Calculated properties

CuBeGaSe3 (space group P21) was studied in r²SCAN+rVV10, where its magnetic moment equals 0.00 Bohr magnetons per atom.

MgCdAs4 (space group F222) was studied in DFT-r2SCAN, where its clamped-ion permittivity ε_∞ computed with the r2SCAN functional equals 10.36.

A Cu_i center in Mg5Tc2N8 (space group Pm) was studied in DFT-r2SCAN (remark: with one Mg atom pushed out of its site), where its partial atomic volume of a single added Cu atom equals -4.2 Å³.

Ag2ZnSiTe4 (space group I-42m) was studied in r²SCAN+rVV10, where its volume equals 29.5 Å³ per atom.

La6IrO12 (space group R-3) was studied in DFT-r2SCAN, where its mass density equals 6.64 g cm⁻³, its decomposition energy (negative if stable) equals -12 meV atom⁻¹ and its cohesive energy equals 6.54 eV per atom.

MgIr2PtGaGe (space group Pnma) was studied in DFT-r2SCAN, where its mass density equals 13.40 g cm⁻³, its cohesive energy equals 5.16 eV per atom and its DOS at E_F equals 0.266 per eV per atom.

CoNi3Si8 (space group Pm-3m) was studied in DFT-r2SCAN, where its G equals 86 GPa and its modulus of elasticity equals 221 GPa.

the (001) Mg8Cu9Be4 surface (space group P1) (slab: large) was studied in DFT-r2SCAN, where its Cl adsorption energy (r2SCAN) equals -2.16 eV, its OH adsorption energy (r2SCAN) equals -2.15 eV and its r2SCAN adsorption energy of Cl relative to that of OH equals -0.01 eV.